Computed values

| formula | symmetry | system | functional | remark | result | measured |
|---|---|---|---|---|---|---|
| H/Si(110) (initially one H atop each surface Si) with 1.6 × 10¹⁴ cm⁻² of added HCl | - | recoil ejection of SiHCl2 from the surface, whole SiHCl<sub>2</sub> group kicked along the outward surface normal, 1 Si–Si bond to the surface, group's Si atom 1.09 Å below the topmost atom, 1.25 nm² cell, 0 K | r2SCAN+rVV10 on r2SCAN geometries | the same calculation in r2SCAN missed its lab check on differences between elements' cohesive energies | unrelaxed binding energy of SiHCl<sub>2</sub> (cost of removal as a neutral unit, all atoms fixed) 3.06 eV | - |
| reconstructed amorphous SiO<sub>2</sub> with F | - | one impact of a neutral 25 eV Xe atom, normal incidence, aim point 0.1 Å from the highest-lying Si, line–atom distances 0.89 Å (F, 0.8 Å above top) and 0.10 Å (Si, 0.4 Å below top), 0 K slab, depth = distance below the highest host atom, negative when above | r2SCAN molecular dynamics | the total energy wasn't well conserved; one trajectory, not a mean; a learned potential made the glass | rise in potential energy 1.3 fs into the simulation -0.02 eV; rise in potential energy 11.6 fs into the simulation 0.06 eV; rise in potential energy 22.4 fs into the simulation 0.86 eV; rise in potential energy 33.6 fs into the simulation 3.47 eV; rise in potential energy 46.3 fs into the simulation 4.48 eV; rise in potential energy 62.8 fs into the simulation 10.79 eV | - |
| amorphous In-Ga-O with In:Ga = 3:1 | - | O atom (bonded to 4 In; to 3 In without the defect; 2.54 Å from the defect) at interstitial H (charge -1; as H on metal; nearest metals In at 1.8 Å, In at 2.0 Å, Ga at 2.9 Å, In at 3.1 Å and In at 3.3 Å) | HSE06 on r2SCAN geometries | such values missed their lab check; a learned potential made the glass; usually not the lowest form at this charge; the sign means little, as η is near 1 | ¹⁷O quadrupolar coupling constant C_Q -1.09 MHz | - |
| amorphous In-Zn-O with In:Zn = 1:5 | - | O atom (bonded to 1 In and 3 Zn; 2.13 Å from the defect) at an O vacancy with one H 4.0 Å away (charge -1; as H on metal; the missing O was bonded to 4 Zn; the metals nearest to the vacant site are In at 1.9 Å, Zn at 2.0 Å, Zn at 2.0 Å, Zn at 2.0 Å and In at 3.2 Å) | r²SCAN | not checked against measurements; a learned potential made the glass; it may ionize in a larger cell; metals trap two of the electrons, and in HSE06 such forms are almost never as stable as charge +1; without the cell's charged background, about 0.2 eV higher per unit of positive charge; with the core hole its sign may differ | initial-state O 1s core-level shift (CLS) from the mean O binding energy in the defect-free film 0.53 eV; ΔE<sub>B</sub>(O 1s, initial state) with respect to the same site in the defect-free cell 0.55 eV | - |
| Re | No. 194 | Cr impurity | RPBE on r2SCAN geometries | the same calculation in r2SCAN missed its lab check on differences between solutes | equilibrium activation energy for diffusion by the vacancy mechanism, relative to its most stable site 4.44 eV | - |
| IrAl | No. 221 | Mo diffusion via vacancies, occupying the Al lattice site, associated with a missing Al atom | r²SCAN | not checked against measurements; the ideal crystal is unstable in this method | vacancy–solute binding energy, positive for attraction 0.14 eV | - |
| (111)-oriented gold with a clean surface | - | etch step Cl2(g) → Cl (on 2 Au) + Cl (on 3 Au) (Cl2 breaking its Cl-Cl bond), 1.16 nm² slab cell | r2SCAN+rVV10 | not checked against measurements; a structure isn't fully relaxed | activation barrier relative to the initial state 0.00 eV; transition-state energy relative to the separated reactants -0.62 eV; reverse activation energy 2.08 eV; overall activation barrier (maximum energy increase from any state to a subsequent one) 0.00 eV | - |
| free-standing HfO<sub>2</sub> slab (parent phase: tetragonal P42/nmc, orientation: (001), cation layers: 4) | - | Miller indices refer to a 3.6 × 3.6 × 5.2 Å cell, 2 O per 25 Å² cell on each surface replaced by 2 F each | r2SCAN+rVV10 | not checked against measurements; the film left that phase as it relaxed, and what it became depends on the search | area-normalized excess energy ΔE/2A (average of both faces, relative to the crystal and free HF and H<sub>2</sub>O at 0 K) -1.466 J/m2; ΔE vs. bulk m-phase (P21/c) and free HF and H<sub>2</sub>O at 0 K -453.9 meV per cation | - |
| one Zn adatom at the A step of Ni(111), the step with a square microfacet | - | - | RPBE | - | shortest distance to an Ni atom at the bottom of the step 2.48 Å; Bader atomic charge at the step foot 0.23 e; size of the Hirshfeld local spin moment at the step foot 0.06 μB | - |
| reaction Ta((CH3)3CN)(N(CH3)2)2(NH2)* → Ta((CH3)3CN)(HN(CH3)2)(N(CH3)2)(NH)* on N-terminated ε-TaN(10-11) | - | - | r2SCAN+rVV10//rev-vdW-DF2 | the same calculation in rev-vdW-DF2 missed its lab check; the barrier may be far too high, as the path may not begin at the reactant's lowest pose | activation energy from the adsorbed reactant 1.32 eV | - |
| N_O point defect close to the interface of amorphous Al<sub>2</sub>O<sub>3</sub> on amorphous InGa<sub>3</sub>Zn<sub>2</sub>O<sub>8</sub> | - | 6.3 Å from interface 1 in a-InGa<sub>3</sub>Zn<sub>2</sub>O<sub>8</sub>, coordinated by 1 Ga, 2 In and 1 Zn | r²SCAN | one site in one model; includes a wider rearrangement of the stack; a lower state of another sort isn't counted; not converged with the cell's size; an unsure charge correction; its depth differs with its charge; the same calculation in HSE06 missed its lab check | U_eff (q = +3) 0.77 eV | - |
| bare (110) surface of InAs | - | band of the In-Cl stretch of Cl bonded to In (one mode per cell) at the reacting site after the step MoO2Cl2 → MoO2Cl* + Cl*, 1.6 nm² per periodic cell | GGA-PBEsol | the product may have lower forms | mean internuclear distance r of the bonds taking part in the stretch 2.382 Å | - |
| normal spinel MgAl<sub>2</sub>O<sub>4</sub> | - | point defect Bi<sub>Mg</sub> | HSE | the carriers may be the host's own; a charge may not be stable | maximum stable charge state 3 e | - |
| reaction Al(CH3CH(CH2)CH3)3(g) + Ru(dmbd)(CO)3(g) → RuAl(s) + dmbd(g) + 3 CH3C(CH2)CH3(g) + 3 CO(g) + 3/2 H2(g) | - | dmbd: 2,3-dimethylbutadiene | optB88-vdW//rev-vdW-DF2 | this method missed its lab check, putting depositions too far uphill | reaction energy without zero-point or thermal corrections 3.70 eV; Gibbs reaction energy at 200 °C, all gases at 1 bar each -1.47 eV; Gibbs reaction energy at 300 °C, all gases at 1 bar each -2.42 eV; Gibbs reaction energy at 400 °C, all gases at 1 bar each -3.36 eV | - |
| reaction Ni(Me-amd)2* → Ni(CH3NC(CH3)NCH2)(Me-amd)* + H* on Al/Ni-terminated NiAl(110) precovered with 11.0 H per nm² | - | 1.64 nm² cell, Me-amd: N,N'-dimethylacetamidinate | harmonic transition-state theory on r2SCAN+rVV10//rev-vdW-DF2 | the same calculation in rev-vdW-DF2 missed its lab check on clean surfaces' barriers; may be too fast, as any rise to the separated fragments isn't counted | log10 k<sub>fwd</sub> (s⁻¹) at 200 °C -7.3; log10 k<sub>fwd</sub> (s⁻¹) at 300 °C -3.8; log10 k<sub>fwd</sub> (s⁻¹) at 400 °C -1.4; base-10 logarithm of the reaction probability per incident gas molecule at 300 °C, if not blocked by the layer 0.0 | - |
| NiCl_ads + H_ads -> Ni_ads + HCl_ads on Ni<sub>2</sub>Al<sub>3</sub>(10-11) (Al-terminated) | - | - | r2SCAN+rVV10//rev-vdW-DF2 | this method puts whole depositions too far uphill | reaction energy with each species adsorbed separately 2.66 eV | - |
| reaction Ir(C2H4)(Cp)* → Ir(Cp)* + C2H4* on Ir(211) | - | - | harmonic transition-state theory on RPBE//rev-vdW-DF2 | an adsorbate's ring lies on the surface, and has nearly left its metal | log10 k<sub>fwd</sub> (s⁻¹) at 200 °C 11.0; log10 k<sub>fwd</sub> (s⁻¹) at 300 °C 11.5; log10 k<sub>fwd</sub> (s⁻¹) at 400 °C 11.8 | - |
| Ge(100)-(2×1):H,OH with one of each on every dimer and all OH along the same edge of the row | - | Cl atom (bonded to Ge of the surface; accepting an H bond from O) of reacted ZrCl4 (split into Cl3HOZr (with OH from the slab, on O) and Cl (on Ge)), surface concentration Γ = 0.78 nm⁻² | r2SCAN on r2SCAN+rVV10 geometries | other products may be lower | Bader atomic charge q(Cl) in the electronic ground state -0.55 e; atoms-in-molecules (AIM) charge on Cl with the core vacancy present and its charge counted 0.07 e; screening electrons gained by the adsorbate with the core hole (Bader count, which overstates charge transfer) 0.30 | - |
| gaseous InMe3(py) | - | name: trimethyl(pyridine)indium | binary-encounter-Bethe (BEB) theory on G0W0 levels//ωB97X-D3(BJ) | not checked against measurements | total electron ionization cross section at 10 eV 0.621 Å²; total electron ionization cross section at 12 eV 1.82 Å²; total electron ionization cross section at 15 eV 4.99 Å²; total electron ionization cross section at 20 eV 11.0 Å²; total electron ionization cross section at 30 eV 19.8 Å²; total electron ionization cross section at 50 eV 27.0 Å² | - |
| (10-10) facet of LaCl<sub>3</sub> | - | reaction La* + 3 Cl* + 2 HI(g) → La vacancy + LaClI2(g) + 2 HCl(g) at a top La atom (originally bonded to 8 Cl), 1.96 nm² slab cell | RPBE//r2SCAN+rVV10 | r2SCAN+rVV10 missed its lab check on which materials etch | overall reaction energy, normalised to the number of atoms removed 2.31 eV | - |
| Rh(hfac)(CO)2 adsorbed on Rh(111) precovered with 10.2 Si per nm² | - | 1.57 nm² cell, hfac: hexafluoroacetylacetonate | r2SCAN+rVV10//rev-vdW-DF2 | the same calculation in rev-vdW-DF2 missed its lab check on clean surfaces; the surface itself rearranges; the slab's lower magnetic state isn't used | adsorption energy (negative values indicate binding) -3.83 eV | - |
| wurtzite GaN | P63mc | Fe on Ga's site next to O on N's site, in its lowest form at each charge | DD-r2SCAN | not checked against measurements | E(0/1+) - E<sub>VBM</sub> 2.27 eV; pressure dependence of the (+1/0) level above E<sub>V</sub>, d(E<sub>T</sub> − E<sub>V</sub>)/dP 7 meV/GPa; pressure coefficient of the (+1/0) transition level relative to the conduction band, as depth below the CBM 30 meV/GPa | - |
| HfN | No. 225 | point defect Ga<sub>N</sub>, rich limits from the elemental reference phases or the onset of spontaneous vacancy formation, neglecting secondary compound phases | optB86b-vdW on r2SCAN geometries | not checked against measurements | heat of solution of bulk gallium at the Hf-rich limit 3.44 eV; heat of solution of bulk gallium at the N-rich limit 5.09 eV | - |
| aqueous-phase attack of the H2F3⁻ ion that cleaves the Si–N bond of Si(OH)3-NHSi(OH)3 (a cluster representing silicon nitride) | - | 3 further explicit waters, etchant at 1 mol/L, associative path | ωB97M-V/C-PCM//B3LYP-D4 | this method missed its lab check; ωB97M-V's Si-N barriers are far below those from measured etch rates | Δ‡G at 25 °C (greatest increase from the reactants or any preceding local minimum) 40.6 kJ mol⁻¹; log10 k (Eyring, per bond, k in s⁻¹, 25 °C, 1 M etchant) 5.7 | - |
| (433)-oriented W surface | No. 229 | unreconstructed (211) vicinal | GGA-PBEsol | not checked against measurements | surface energy 3.94 J/m2 | W (bcc, Im-3m): mean surface energy = 2.8 J/m² |
| transition state of the gas-phase ligand exchange NiCl2 + SiH3N(CH3)2 → Ni(N(CH3)2)Cl + SiH3Cl | - | reaction path with spin multiplicity 3 | ωB97X-D3(BJ) | - | imaginary frequency magnitude 153 cm-1; q<sub>Hirshfeld</sub> (first reactant fragment) -0.04 e; net spin population on the first reactant fragment 1.74 | - |
| (001)Si/Al<sub>2</sub>O<sub>3</sub> structure | - | Al atom (bonded to 4 O at 1.74 to 1.84 Å; 2.8 Å from the defect's centre; 2.8 Å into the amorphous Al2O3 from the interface) at an O vacancy (charge +2; 4.3 Å into the amorphous Al2O3 from the interface) in a stack | HSE06 ΔSCF | atoms' shifts narrowly missed their lab check; one small model of the interface; includes a wider rearrangement of the stack; an unsure alignment; the frozen core made Al's shifts 12% off in test molecules | Al 2p chemical shift relative to the same atom in the absence of the defect 1.15 eV | - |
| hexagonal La<sub>2</sub>O<sub>3</sub> | No. 164 | point defect Sn<sub>La</sub>, total spin moment of 0 μB in the -1 charge state and 1 μB in the -2 charge state, with a metastable structure in the -1 charge state | HISS | one charge is never the lowest (negative U); the host itself traps this carrier about as well; this method missed its lab check | E(2-/1-) - E<sub>VBM</sub> 5.63 eV; E<sub>CBM</sub> - E(2-/1-) 0.26 eV | - |
| O vacancy near the interface of monoclinic HfO<sub>2</sub>(001) on amorphous SiO<sub>2</sub> | - | 0.8 Å into the monoclinic HfO2 from interface 2, total charge 0, reaction: among the atoms of the O vacancy + H2, a step that forms Hf-H | r²SCAN | one path at one site in one model; a more direct path may be much lower; a doubtful saddle; no saddle lies above both ends; not checked against measurements | reverse activation energy 1.68 eV | - |
| zinc-blende GaP | - | nearest-neighbor Cd<sub>Ga</sub>–v<sub>P</sub> pair, charge 0, atom: P with 3 Ga at 2.33 to 2.36 Å and 1 Cd at 2.65 Å, 2.6 Å from the defect | HSE06 ΔSCF on r2SCAN geometries | such values missed their lab check, which had only other elements; one k-point can split like atoms by about 0.3 eV | ΔE<sub>B</sub>(P 2p) relative to the perfect crystal -0.52 eV | - |
| monoclinic P21/c HfO<sub>2</sub> co-doped with La (6.25%) and Ta (6.25%) on the cation sublattice | - | on a (001) polar-phase template at 0% epitaxial strain, in its own energetically favored orientation, one Hf<sub>28</sub>La<sub>2</sub>Ta<sub>2</sub>O<sub>64</sub> quasirandom configuration | LDA | not checked against measurements | relative energy (polar Pca2_1 film = 0) -23.4 meV per formula unit | - |
| the gas-phase dissociative ionization e⁻ + CrO2(OiPr)2 → CrO2(OiPr)⁺ (rearranged) + OiPr + 2 e⁻ | - | - | ωB97M-V//ωB97X-D3(BJ) | not checked against measurements | thermodynamic threshold (T = 0 K) 11.13 eV | - |